- V$_3$S$_4$ (trivanadium tetrasulfide) (P6$_3$/m), (0001) face, 4.8 Å film: vdW-DF (remark: doubtful: it includes the strain energy of another functional's geometry) specific surface energy 0.9 J/m²
- CoCuAl(100) surface (I4mm), 7.2 Å film: MACE-MPA-0 (machine-learned potential) specific surface energy 2.0 J/m²
- W$_2$Ag(010) surface (Fmmm), 6.6 Å film: EAM (force field) specific surface energy 1.9 J/m²
- SnPb$_2$SeTe$_2$(11$\bar{2}$0) surface (P$\bar{3}$m1), 8.9 Å film: DFT (PBEsol) specific surface energy 0.3 J/m²
- orthorhombic tin monosulfide(110) surface (Pnma), 3.8 Å film: DFT-LDA (remark: doubtful: it includes the strain energy of another functional's geometry) specific surface energy 0.4 J/m²
- In3P2Sb (I-4m2), (100) surface, 8.6 Å film: DFT (PBEsol) specific surface energy 0.6 J/m²
- ZrPtSi$_2$(100) surface (Pmn2$_1$), 8.1 Å film: DFT (PBEsol) specific surface energy 1.4 J/m²
- orthorhombic Ni$_3$Sn$_2$(100) surface, 7.1 Å film: r2SCAN meta-GGA (remark: doubtful: it includes the strain energy of another functional's geometry) specific surface energy 1.5 J/m²
- chalcopyrite cadmium tin arsenide(110) surface, 8.6 Å film: r2SCAN meta-GGA specific surface energy 0.6 J/m²
- ScGaAlN3 (P3m1), (11-20) surface, 4.8 Å film: MACE-MPA-0+D3(BJ) (machine-learned potential) specific surface energy 1.9 J/m²
- RhCu(11$\bar{2}$0) surface (P$\bar{6}$m2), 8.0 Å film: DFT (PBE) specific surface energy 1.8 J/m²
- ZnSnO3 (C2/m), (001) surface, 5.9 Å film: PBE+D3(BJ) (remark: doubtful: it includes the strain energy of another functional's geometry) specific surface energy 1.0 J/m²
- HfCuGe (I4/mmm), (001) surface, 6.7 Å film: DFT (PBEsol) specific surface energy 1.9 J/m²
- InGa$_2$N$_3$(100) surface (Cmc2$_1$), 9.9 Å film: PET-OMAD-S (machine-learned potential) specific surface energy 1.7 J/m²
- hR6-calcium disilicide(11$\bar{2}$0) surface, 5.8 Å film: r2SCAN meta-GGA (remark: doubtful: it includes the strain energy of another functional's geometry) specific surface energy 0.9 J/m²
- perovskite magnesium metagermanate(001) surface, 9.9 Å film: DFT (PBEsol) specific surface energy 1.4 J/m²
- AuCdSn2 (P-3m1), (10-10) surface, 15.6 Å film: PET-MAD-S 1.6 (machine-learned potential) specific surface energy 0.6 J/m²
- D024 TiNi$_3$(0001) surface, 10.4 Å film: r2SCAN+rVV10 (remark: doubtful: it includes the strain energy of another functional's geometry) specific surface energy 2.7 J/m²
- HfSnO4 (Cmmm), (010) surface, 3.4 Å film: DFT (PBEsol) specific surface energy 2.1 J/m²
- ordered Hf$_{0.5}$Zr$_{0.5}$N(100) surface (Pmmn), 9.4 Å film: DFT (PBEsol) specific surface energy 2.8 J/m²
- ZrTiSn2 (Pmn21), (100) surface, 8.5 Å film: PET-MAD-S 1.6 (machine-learned potential) specific surface energy 1.2 J/m²
- LiGe$_2$N$_3$(110) surface (Cmc2$_1$), 14.3 Å film: r2SCAN+SOC (remark: doubtful: it includes the strain energy of another functional's geometry) specific surface energy 1.5 J/m²
- TiNbO4 (Cmmm), (010) surface, 13.7 Å film: SevenNet-l3i5 (machine-learned potential) specific surface energy 0.5 J/m²
- titanium dioxide(B), (100) face, 11.7 Å film: DFT (PBEsol) (remark: doubtful: it includes the strain energy of another functional's geometry) specific surface energy 0.8 J/m²; vs observed: TiO2 (rutile, P42/mnm): mean surface energy 2.2 J/m² (calorimetry)